First-principles data

a shorted capacitor of wurtzite Al0.75Y0.25N (0001) between Ni(111) electrodes, 8 cation planes thick, ordered alloy with zigzag chains of the rarer cation, fcc Ni strained to fit the film, abrupt single-domain model | PBEsol with a finer k-mesh on r2SCAN+rVV10 geometries (remark: the same calculation in HSE06 missed its lab check) | electron barrier (interface that the polarization points away from) 1.11 eV | electron barrier (interface that the polarization points toward) 1.49 eV | hole barrier (interface that the polarization points away from) 1.60 eV | hole barrier (interface that the polarization points toward) 1.22 eV
orthorhombic (Pca2_1) HfO2(111) ferroelectric capacitor with Ru(0001) electrodes at zero bias, 6 cation planes thick, hcp Ru strained to fit the film, abrupt single-domain model, polarization counted from cubic fluorite, with 1 O added for each outermost cation at its top interface, polarized away from the top interface | PBEsol with a finer k-mesh on r2SCAN+rVV10 geometries (remark: the same calculation in HSE06 missed its lab check) | electron barrier (interface that the polarization points away from) 2.53 eV | electron barrier (interface that the polarization points toward) 2.00 eV | hole barrier (interface that the polarization points away from) 1.76 eV | hole barrier (interface that the polarization points toward) 2.29 eV
Pt(001)/P4mm-BaTiO3(001)/Pt(001) junction in short circuit, 17 cation planes thick, ending in BaO, fcc Pt strained to fit the film, abrupt single-domain model, with La in place of all the outermost cations at its top interface, polarized away from the top interface, reached by spontaneous reversal from the opposite polarity | PBEsol on r2SCAN+rVV10 geometries (remark: the same calculation in HSE06 missed its lab check) | electron barrier (interface that the polarization points away from) 0.88 eV | electron barrier (interface that the polarization points toward) 1.00 eV | hole barrier (interface that the polarization points away from) 0.95 eV | hole barrier (interface that the polarization points toward) 0.83 eV
(001)-oriented polar orthorhombic Hf0.5Zr0.5O2 (space group Pca2_1) between short-circuited titanium-terminated TiN(111) electrodes, 8 cation planes thick, ordered alloy, rock-salt TiN strained to fit the film, abrupt single-domain model, polarization counted from cubic fluorite, with 1/2 O added and 1/2 H added for each outermost cation at its top interface, polarized toward the top interface | HSE06 band edges on the r2SCAN+rVV10 line-up (remark: this method missed its lab check) | electron barrier (interface that the polarization points away from) 1.38 eV | electron barrier (interface that the polarization points toward) 1.44 eV | hole barrier (interface that the polarization points away from) 4.40 eV | hole barrier (interface that the polarization points toward) 4.35 eV